Calculated properties

crystal, symmetry, case, functional, maximum local spin moment [μ_B]
MoSSe, P3m1, "neutral Mo vacancy (VMo) (site 1 of 4), 36-atom supercell", DFT (LDA), 0.000
CdCuAl4O8, F-43m, -, WC, 0.592